First-principles data

At the ωB97M-V/SMD//B3LYP-D4 level, the aqueous cleavage of the Zn-O bond of Zn(OH)(H2O)2-OIn(OH)2(H2O) (a cluster model of an oxide of In, Ga, Zn or Sn, such as IGZO or ITO) by H2O2 (keeping its O-O bond) (3 additional explicit water molecules, 1 M etchant, pathway in which the metal first binds the incoming group) (remark: this method missed its lab check; the metal has fewer neighbors than in many solids, so may react far more easily than its film; the metal may hold too few waters; ωB97M-V's barriers on metals are below measured ones; forms with a further bridge, which can be much lower, were left out) shows a ΔG‡ component at 25 °C from the electronic energy in vacuum of -10.1 kJ mol⁻¹, a ΔΔG‡_solv (continuum model, 25 °C) of 45.8 kJ mol⁻¹, a contribution of the zero-point energy change to the free energy of activation at 25 °C of -2.2 kJ mol⁻¹ and an entropy correction (-TΔS) to the Gibbs activation energy at 25 °C of 1.1 kJ mol⁻¹.
According to harmonic transition-state theory on RPBE//rev-vdW-DF2, the reaction Ru(EtCp)(dmpd)* → Ru(cyclo[C(CH2CH3)CCHCHCH])(dmpd)* + H* on Ru(10-15) precovered with 11.8 H per nm² (1.69 nm² cell, dmpd: 2,4-dimethylpentadienyl) (remark: the barrier may be far too high, as the path may not begin at the reactant's lowest pose; may be too fast, as any rise to the separated fragments isn't counted) has a log10 of the unblocked reaction probability per gas-surface encounter at 300 °C (no blocking by the layer) of -17.8.
At the r2SCAN+rVV10//rev-vdW-DF2 level, ZrBr3 adsorbed on Al-terminated D023-ZrAl3(110) (remark: the same calculation in rev-vdW-DF2 missed its lab check) shows an adsorption energy, with more negative values meaning stronger binding of -3.05 eV and a formation energy relative to Zr(s), HBr(g) and H2(g) of -6.17 eV.
According to ωB97M-V//ωB97X-D3(BJ), the gas-phase dissociation WCl4(OiPr)2⁻ → WCl4(OiPr)⁻ + OiPr (remark: not checked against measurements; far from the other functionals) has a dissociation energy at 0 K of 3.50 eV.
At the r2SCAN+rVV10 level, the band of the C-C stretch of CH3 bonded to C (mixed with the N-C stretch of CH3 bonded to N; one mode per cell) at the reacting site after the step N-Hf(NH2)(NEtMe)2* + NH3 → N-Hf(NH2)2(NEtMe)* + HNEtMe (earlier: Hf(NEtMe)4 binds at N-H and loses NEtMe as HNEtMe, then NH3 replaces the grafted group's NEtMe with NH2, releasing HNEtMe) on (0001)-oriented β-Si3N4 with 6.0 NH2 and 6.0 NH surface species per nm² (1.5 nm² surface cell) (remark: not checked against measurements; the product may have lower forms) shows an IIR per cell (E ⊥ surface) of 8.0 km/mol.
At the r2SCAN level, arsenic replacing silicon complexed with carbon on the silicon site (As_Si–C_Si) in 4H-carborundum (4H phase, q = +1, Si lattice site with 4 Si–C distances of 1.88–1.89 Å) (remark: such values missed their lab check; the frozen core may make Si's shifts 10 to 20% too large) shows an average change in silicon 2p binding energy from its perfect-crystal value for 2 atoms 2.6 Å from the defect center (initial-state approximation) of 0.44 eV, an initial-state chemical shift of the silicon 2p binding energy for one atom 2.7 Å from the centre of the defect, referenced to the perfect lattice of 0.48 eV, an initial-state chemical shift of the silicon 2p binding energy for one atom 3.4 Å from the centre of the defect, referenced to the perfect lattice of 0.31 eV, an average change in silicon 2p binding energy from its perfect-crystal value for 3 atoms 4.0 Å from the defect center (initial-state approximation) of 0.30 eV and an initial-state chemical shift of the silicon 2p binding energy for one atom 4.5 Å from the centre of the defect, referenced to the perfect lattice of 0.28 eV.
At the LAK on r2SCAN geometries level, an O atom (bonded to 2 In and 2 Zn; to 1 In and 3 Zn without the defect; 2.38 Å from the defect) at interstitial H (charge -1; as H on metal; nearest metals Zn at 1.6 Å, In at 2.0 Å, Zn at 2.4 Å, Zn at 2.7 Å and Zn at 3.1 Å) in amorphous In-Zn oxide (In:Zn = 1:1) (remark: such values missed their lab check; a learned potential made the glass; usually not the lowest form at this charge; includes a lasting rearrangement of the glass) shows an oxygen-17 quadrupolar coupling C_Q of -2.42 MHz.
At the r2SCAN level, the recoil ejection of O from the surface of initially bare cubic TaN(100), then modified (N replaced by O: 1.3 per nm²) (kick along the outward normal to the O atom, which has 1 O-Ta bond to the surface and is outermost, 0.77 nm² cell at 0 K) shows a bond length d_O–Ta to the substrate before the impulse of 1.73 Å, a Bader charge on the kicked O atom before the kick of -0.96 e and an average Bader charge on the bonded Ta neighbours prior to recoil of 2.46 e.
According to LAK on r2SCAN geometries, InSb:Mg (F-43m, N_Mg = 4.5×10²⁰ cm⁻³, 3.12% of In sites) (periodic impurity array (q = 0), undoped r2SCAN+rVV10 latt. params., w/o SOC) (remark: not checked against measurements) has a hole Fermi energy measured down from the top of the valence band of 0.192 eV and a depth of EF below the CB edge of 0.591 eV.
According to r2SCAN, a Zn atom (bonded to 4 O; 3.20 Å from the defect) at interstitial H (charge +1; as a hydroxyl; nearest metals Ga at 2.5 Å, In at 2.6 Å, In at 2.6 Å, In at 2.8 Å and Zn at 3.2 Å) in a-InGaZnO (In:Ga:Zn = 2:3:1) (remark: not checked against measurements; a learned potential made the glass; includes a lasting rearrangement of the glass; without the cell's charged background, about 0.2 eV higher per unit of positive charge; with the core hole its sign may differ) has a Zn 1s binding energy shift in the initial-state approximation, relative to the Zn mean in the pristine film of 0.18 eV and a change in the atom's initial-state Zn 1s binding energy on introducing the defect of 0.05 eV.
At the r2SCAN level, scandium trialuminide (Al3Sc) (space group Pm-3m, No. 221) (L12 phase, uniaxially strained perpendicular to the (110) planes, in-plane lattice constrained) (remark: past the first instability in r2SCAN) shows a true stress σ at a tensile strain of 24% of 15.0 GPa, a true stress σ at a tensile strain of 27% of 15.3 GPa, a true stress σ at a tensile strain of 30% of 15.7 GPa, a true stress σ at a tensile strain of 33% of 15.9 GPa, a true stress σ at a tensile strain of 36% of 16.0 GPa and a true stress σ at a tensile strain of 39% of 15.8 GPa.
According to RPBE at r2SCAN's lattice, tin replacing germanium complexed with a fluorine interstitial defect (Sn_Ge–F_i) in zinc-blende Si0.5Ge0.5 (space group F-43m, No. 216) (an ordered alloy, charge -1, C3v symmetry, local vibrational mode: the 3rd highest of 3, 2-fold degenerate, in a phonon gap) (remark: its lab check passed, but had no case like this; may depend on the cell's size and k-points) has a harmonic wavenumber of 252 1/cm.
According to RPBE, bulk diffusion of Sn in Rh (remark: the same calculation in r2SCAN missed its lab check) has an E(substitutional Sn) − E(most stable Sn state there) of 0.00 eV and a relative stability of the Sn_Rh–V_Rh pair (energy above the most stable Sn state there) of 1.39 eV.
At the r2SCAN level, a Zn atom (bonded to 4 O; to 5 O without the defect; 3.57 Å from the defect) at interstitial H (charge -1; as H on metal; nearest metals Zn at 1.7 Å, Zn at 1.8 Å, Zn at 2.2 Å, Zn at 2.7 Å and Zn at 2.7 Å) in amorphous InZnO_x (In/Zn = 1/5) (remark: not checked against measurements; a learned potential made the glass; usually not the lowest form at this charge; without the cell's charged background, about 0.2 eV higher per unit of positive charge; with the core hole its sign may differ) shows a Zn 1s binding energy shift in the initial-state approximation, relative to the Zn mean in the pristine film of -0.16 eV and a change in the atom's initial-state Zn 1s binding energy on introducing the defect of -0.14 eV.
At the RPBE + harmonic transition-state theory on rescaled rev-vdW-DF2 geometries and vibrations level, outward diffusion of O at the Ir(111) surface (the most weakly bound atom of an adsorbed layer of 15.5 O atoms/nm² (9 per cell), with the others left on the surface, from its most stable site 2.15 to 4.3 Å deep to that up to 2.15 Å deep) (remark: not checked against measurements; a lower route may have been missed; the saddle leads to a state with a displaced host atom) shows a common logarithm of the first-order rate constant (s⁻¹) at 200 °C of -9.4, a common logarithm of the first-order rate constant (s⁻¹) at 300 °C of -5.5 and a common logarithm of the first-order rate constant (s⁻¹) at 400 °C of -2.7.
According to r2SCAN+rVV10, Ru(EtCp)2 adsorbed on fluorinated bixbyite In2O3(111), with 3.4 bridging F per nm² (molecular adsorption, coverage 0.56 nm⁻²) has a net atoms-in-molecules (Bader) charge on the adsorbate of 0.11 e and a vacuum-level change caused by the adsorbate of -0.71 eV.
At the rev-vdW-DF2 level, AlH(CH3)2 adsorbed on Al-terminated Al3Ta(110) precovered with 17.2 F per nm² (supercell area of 1.4 nm²) (remark: this method missed its lab check on clean surfaces; the surface itself rearranges; an adsorbed state may be short-lived; it may split as it lands; the layer has a lower arrangement that the search missed; may include a further rebuilding of the surface; the layer is metastable; it binds differently on the clean surface) shows an E_ads − E_ads(clean surface), positive if weaker of 1.36 eV.
At the r2SCAN level, hafnium interstitial in amorphous Si3N4 (ground-state site in each structural model, averaged over models) (remark: not checked against measurements; a learned potential made the glass; the guest binds to a flaw of the glass in some cells) shows a (+4/+2) level relative to the valence band maximum of 0.69 eV and a (+2/0) level relative to the valence band maximum of 1.12 eV.
According to rev-vdW-DF2, an ordered monolayer of the sulfonic acid C10H5F17O3S (R-SO3H → RSO3* + H*, R = 1H,1H,2H,2H-perfluorodecyl, H* on a surface anion) on bare wurtzite ZnO(10-10) (2.39 molecules per nm², 2 per cell) (remark: this kind of calculation missed its lab check) has a film thickness from the topmost atom of the uncoated substrate to the topmost atom of the monolayer, ignoring hydrogen of 11.6 Å.
According to B3LYP-D4/C-PCM, the fourth transition state in the aqueous cleavage of the Ge-O bond of Ge(OH)F2-OSiH3 (a cluster model of SiGe's oxide) by HF2⁻ (3 further explicit waters, etchant at 1 mol/L, associative path; at this point: Ge-O breaks) has an interatomic distance r(Ge-O) for the bond to the departing group of 2.972 Å and a magnitude of the imaginary frequency ν‡ of 58 1/cm.
According to HSE06-D3(BJ)//r2SCAN+rVV10, the etch step (*O)SiF3 + HCl(g) + H2O(g) → *OH + H2O(g) + SiClF3(g) (HCl breaking the last Si-O back bond, with H2O as the proton's relay; once the site has reacted with 2 HF) on (101)-oriented α-cristobalite SiO2 with 4.9 single surface silanol groups per square nanometer (cell area 1.63 nm²) has a calculated HOMO–LUMO gap of the thin slab before the step, including surface states of 7.73 eV, a highest occupied level of the slab relative to the vacuum level before reaction of -9.20 eV, an energy of the lowest unoccupied state of the initial slab, referenced to vacuum of -1.47 eV, a calculated thin-slab band gap including surface states after the reaction step and removal of any gaseous product of 7.63 eV, a position of the slab's highest occupied electronic level after the step and loss of any gaseous product (vacuum level set to zero) of -9.25 eV and a lowest unoccupied energy level of the slab relative to vacuum after the reaction step and removal of any gaseous product of -1.62 eV.
At the HSE06 on r2SCAN geometries level, an O atom (neighbours Ga at 1.88 Å (which has 4 O), Ga at 1.99 Å (4 O), In at 2.21 Å (4 O); 5.85 Å from the defect) at an O vacancy holding one H (charge 0; as H on metal; the missing O was bonded to 4 In; nearest metals In at 2.0 Å, In at 2.3 Å, In at 2.4 Å, Ga at 3.4 Å and Ga at 3.6 Å) in amorphous In-Ga oxide (In:Ga = 1:2) (remark: not checked against measurements; a learned potential made the glass; it may ionize in a larger cell; this form is never the stable one in HSE06) shows a contact hyperfine parameter for O-17 of -123 MHz, a smallest-magnitude principal value of the ¹⁷O hyperfine tensor of -118 MHz, an intermediate-magnitude principal value of the ¹⁷O hyperfine tensor of -119 MHz and a ¹⁷O hyperfine coupling Azz (largest-magnitude principal value) of -132 MHz.
According to r2SCAN, strontium difluoride (SrF2) (space group Fm-3m, No. 225) (CaF2-type, under uniaxial tensile stress along [100]) has a deformation energy ΔE at 15% strain in tension of 108.7 meV/atom.
At the r2SCAN ΔSCF level, a vacancy of O in ceria (CeO2) (space group Fm-3m) (charge +2, atom: O with 4 Ce at 2.30 to 2.50 Å, 2.5 Å from the defect) (remark: such values missed their lab check) shows a binding-energy shift of the O 1s photoemission peak from its position in the defect-free material of 0.28 eV, an initial-state contribution to the O 1s core-level shift relative to the perfect crystal of 0.28 eV and a core-hole screening component of the oxygen 1s XPS chemical shift vs. the defect-free crystal of 0.00 eV.
According to r2SCAN with semicore states, a Ga atom (bonded to 4 O at 1.81 to 1.85 Å) in am-Ga2O3 (quenched structure 7, no defects) (remark: such values missed their lab check; a learned potential made the glass) has a ⁷¹Ga QCC (C_Q) of -9.9 MHz.
According to HISS, an interstitially incorporated O2 molecule in underdense amorphous InGaZnO4 (density 5.24 g cm⁻³) (remark: a learned potential made the glass; not checked against measurements; only 4 of 8 sites gave a value; it may sooner change its charge at most sites; a lower hop is often missed; one hop doesn't show how mobile it is; the sites that gave a value needn't be typical) has a standard deviation σ over sites neighbouring voids of the smallest energy barrier for O2 to reach another site in one jump in the 0 charge state of 0.76 eV.
According to PBE0-D3(BJ)/SMD//B3LYP-D4 with no outer waters, the aqueous conversion of [Cd(CH2N5)(OH)(H2O)4] (distorted octahedral, singlet, ligand bound by 1 ring N) to [Cd(CH2N5)(OH)(H2O)2] (tetrahedral, singlet, ligand bound by 1 ring N) (balanced by liquid water; ligand, in any protonation state: 5-aminotetrazolate) (remark: not checked against measurements) has a standard Gibbs energy change (ΔG°, 25 °C) of -2.9 kJ mol⁻¹.
At the ωB97M-V with measured sublimation enthalpies and rev-vdW-DF2's formation energy of the solid level, the reaction 9 Cu(dmap)2(g) + 18 [Al(CH3)2Cl]2(g) → Cu9Al4(s) + 18 Al(dmap)Cl2(g) + 14 Al(CH3)3(g) + 30 CH3(g) (dmap: 1-dimethylamino-2-propoxide) (remark: this method missed its lab check) shows a ΔrH(298 K) of 29.98 eV.
According to PBEsol on rescaled r2SCAN geometries, a free-standing (111) nanofilm (thickness 1.09 nm) of ruthenium monosilicide (RuSi) (space group Pm-3m, No. 221) (conduction along [1-21] at 300 K, 13 layers of atoms, each face ending in silicon) (remark: not checked against measurements) has a CRTA conductivity divided by the bulk value at identical τ of 0.925.
According to ωB97M-V//ωB97X-D3(BJ), the gas-phase dissociative ionization e⁻ + Zr(tBu)(OMe)3 → Zr(tBu)(OMe)2 + OCH3⁺ (rearranged) + 2 e⁻ (remark: not checked against measurements) has a thermochemical reaction threshold ΔE(0 K) of 12.22 eV.
According to PBEsol, the band of the rock of CH3 bonded to C (mixed with the skeletal bend at N bonded to two C and Hf; skeletal bend at Hf bonded to Ge and three N; the 3rd highest in wavenumber of 3 such; 2 modes per cell) at the reacting site after the step Ge-H* + Hf(NEtMe)4 → Ge-Hf(NEtMe)3* + HNEtMe on dimerized Ge(100) slab (2×1 reconstruction, one terminal H per dimer atom) (1.3 nm² surface cell) (remark: the product may have lower forms) has an intensity-weighted centroid of the harmonic frequencies of 432 1/cm.
According to r2SCAN molecular dynamics, the recoil ejection of Mg from the surface of clean MgO(100) surface (Mg held by 5 Mg-O bonds to the surface, 0.04 Å below the outermost atom, knocked at 25° to the outward normal with a random open azimuth, 16.2 eV recoil, single trajectory, 1.41 nm² slab cell, 0 K) has an elevation of Mg relative to its starting height at an elapsed time of 5.62 fs of 0.57 Å, an elevation of Mg relative to its starting height at an elapsed time of 10.74 fs of 1.06 Å, an elevation of Mg relative to its starting height at an elapsed time of 16.34 fs of 1.55 Å, an elevation of Mg relative to its starting height at an elapsed time of 22.65 fs of 2.03 Å, an elevation of Mg relative to its starting height at an elapsed time of 29.8 fs of 2.50 Å and an elevation of Mg relative to its starting height at an elapsed time of 39.22 fs of 3.03 Å.